- cyclo[C(CH2CH3)(SiCl)CHCHCHCH]* to cyclo[C(CH2CH3)(Si)CHCHCHCH]* + Cl* over Ni-terminated δ-Ni2Si(100) (axes b < a < c): harmonic transition-state theory on rev-vdW-DF2 (remark: this method missed its lab check on barriers) log10 of the forward rate constant in s⁻¹ at 200 °C 8.8, log10 of the forward rate constant in s⁻¹ at 300 °C 9.6, log10 of the forward rate constant in s⁻¹ at 400 °C 10.0, log10(k_rev/s⁻¹) at 300 °C, per site at unit coverages 5.0
- In-Ga-O in the amorphous phase (In:Ga at. ratio 1:1), In atom (neighbours O at 2.09, 2.11, 2.11, 2.19 and 2.34 Å; nearest metal In at 3.05 Å; 2.17 Å from the defect) at an O vacancy (charge +1; the missing O was bonded to 2 In and 1 Ga; nearest metals Ga at 2.0 Å, In at 2.1 Å, In at 2.2 Å, Ga at 3.7 Å and In at 3.7 Å): LAK on r2SCAN geometries (remark: a learned potential made the glass; this form is never the stable one in HSE06) s-orbital spin population in the atom's PAW sphere 0.016 electrons, p component of the local spin magnetization in the PAW sphere 0.014 electrons, n_d↑ − n_d↓ in the atom's PAW sphere 0.006 electrons
- H-covered Si(001)-2×1, strained by −1.5% in its plane, reaction H* + H* → H2(g) (recombinative desorption) at the two atoms of one dimer (Si-H and Si-H), 2.29 nm² supercell: RPBE//r2SCAN+rVV10 (remark: r2SCAN+rVV10 missed its lab check on barriers) barrier height 2.54 eV, E_b,rev referenced to the adsorbed products 0.70 eV
- β-Si3N4(0001) with NH2 and NH coverages of 6.0 and 6.0 nm⁻², band of the symmetric N-H stretch of NH2 bonded to Hf (one mode per cell) at the reacting site after the step N-HfCl3* + NH3 → N-HfCl2(NH2)* + HCl (earlier: HfCl4 binds at N-H and loses Cl as HCl), 1.5 nm² surface cell: rev-vdW-DF2 (remark: such values missed their lab check in r2SCAN+rVV10; the product may have lower forms) harmonic frequency ω 3342 cm-1
- F on O's site in amorphous In-Ga oxide (In:Ga = 3:1), at an O site originally bonded to Ga at 2.01 Å, In at 2.07 Å, In at 2.08 Å, In at 2.28 Å, Fermi level at the conduction band minimum, against ½F2 and ½O2: HSE06 (remark: a learned potential made the glass; not checked against measurements; one site in one model) E^f (q = +1) -0.96 eV
- freestanding (001)-oriented antipolar Pbca HfO2 thin film with a thickness of 4 cation layers, indexed with a = 10.0 Å, b = 5.2 Å, c = 5.0 Å, no adsorbates: r2SCAN+rVV10 (remark: not checked against measurements; rough) triplet–singlet energy difference (positive when the singlet is lower) 4.8 eV
- H2O2 on the TiN(111) surface with a full monolayer of O substituting for the next N layer, coverage 1.08 per nm², reacted: split into 2 × OH (on Ti), 1 O-O bond opened: RPBE (remark: not checked against measurements; an idealized termination; other products may be lower) reactive adsorption energy relative to the gas-phase molecule (negative = exothermic) -4.29 eV
- Langmuir–Hinshelwood step cyclo[CCCH2CH2CH(O)CHCH2CH2](a) + O(a) → cyclo[CCCH2CH2CCH(O)CH2CH2](a) + OH(a) over Ir(211): rev-vdW-DF2 (remark: this method missed its lab check; a lower path, on which other bonds change too, may exist; a much lower path may exist) energy barrier measured from the isolated adsorbed reactants 2.37 eV
- amorphous form of Ga2O3, O atom (bonded to 3 Ga; 2.85 Å from the defect) at an O vacancy (charge +2; the missing O was bonded to 3 Ga; nearest metals Ga at 2.0 Å, Ga at 2.1 Å, Ga at 2.7 Å, Ga at 3.0 Å and Ga at 3.0 Å): r2SCAN (remark: such values missed their lab check; a learned potential made the glass) ¹⁷O QCC (C_Q) 4.05 MHz, asymmetry parameter of the nuclear quadrupole interaction 0.41
- fully OH-covered 4H-SiC(0001) with one OH on each top Si site, aniline adsorbed, surface cell area 0.98 nm²: transition-state theory on HSE06-D3(BJ)//r2SCAN+rVV10 (remark: not checked against measurements; on the hexagonally stacked one of this polytype's two terraces) molecular desorption activation energy from the local Arrhenius slope at 250 °C 0.54 eV, 150 °C rate constant for desorption as the intact molecule, as log10(k/s⁻¹) 10.6, 250 °C rate constant for desorption as the intact molecule, as log10(k/s⁻¹) 11.9, 350 °C rate constant for desorption as the intact molecule, as log10(k/s⁻¹) 12.7
- pre-abstraction complex for MoO2F2 + H → MoO2F + HF (gas phase), doublet state: ωB97X-D3(BJ) Mo-F bond length (bond that breaks during the reaction) 1.84 Å, Mo-F Mayer bond order (bond broken by the reaction) 0.82, H-F bond distance (bond that forms during the reaction) 3.38 Å, Mayer bond order (MBO) of the H–F bond created during the reaction 0.00
- TaN (P-6m2), He trapped at a vacancy of Ta, He next to 6 N and 8 Ta: r2SCAN (remark: not checked against measurements) ZPE-uncorrected E_bind(He_i–vacancy) with attraction taken as positive 4.08 eV, ZPE-corrected binding energy of interstitial helium to the vacancy (positive for attraction) 4.15 eV
- CsCl-type RuSi(110) / 4 atomic planes of hcp Ru(0001) / CsCl-type RuSi(110) junction, bottom layer first, 8, 15 and 8 surface cells matched in that order, strain at most 1.1%, close-packed rows parallel: r2SCAN + Landauer transport (remark: this method missed its lab check on sharp joins of pure metals; an idealized interface) area-normalized resistance 7.38 fΩ m², average probability of electron reflection 75.7 %, Landauer G/A 0.1025 ×10¹⁵ S/m²
- Mg-Ni-Ga compound Mg3Ni2Ga (Fd-3m), r2SCAN-relaxed structure: HSE06 + Boltzmann transport with a constant relaxation time (remark: the same calculation in r2SCAN missed its lab check on Hall coefficients for a constant mean free path) ordinary Hall coefficient for ω_cτ ≪ 1 at 295 K (R_H < 0 for electrons) -0.715 ×10⁻¹⁰ m³/C
- TiO2 (rutile phase, 8-f.u. supercell, 1 Ti replaced with Hf), stress-free, space group C2/m, the ideal rutile cell's axes a ≤ b, single domain at 0 K and fixed strain: PBEsol (remark: the same calculation in r2SCAN+rVV10 missed its lab check; undoped rutile TiO2 comes out much too soft) mean static relative permittivity 243, total (electronic + ionic) dielectric constant along a 206, static dielectric constant along b 206, static dielectric tensor component ε_cc 318
- zinc-blende BP (F-43m), interstitial Cr, neutral: PBEsol (remark: from a small supercell, whose images affect the defect strongly) separation between the chromium atom and each of its 4 nearest boron atoms 2.03 Å, Cr–B stretching force constant for the 4 nearest B neighbors 6.4 eV/Å², separation between the chromium atom and each of its 6 nearest phosphorus atoms 2.34 Å, Cr–P stretching force constant for the 6 nearest P neighbors 7.1 eV/Å²